Computed values

Compound; Symmetry; Functional; low-frequency dielectric constant
BaCdOS; P63mc; r2SCAN+D3(BJ)-ATM; 11